Computed values

Q: What does CHGNet 0.3.0 (machine-learned potential) give for Cd$_3$Hg$_2$Zn$_2$Te$_7$ [R3m]?
A: The volume is 34 Å³ per atom.

Q: What does MACE-MPA-0 (machine-learned potential) give for Co$_3$Ni [P2/m] (+1% uniaxial strain along [001])?
A: The volume is 11 Å³ per atom.

Q: What does PBEsol give for GaAlN$_2$ [P3m1]?
A: The volume is 11 Å³ per atom.

Task: estimate the GFN1-xTB (tight binding) result for GeBi$_4$Te$_7$ [P-3m1] (at 2 GPa).
Answer: volume 28 Å³ per atom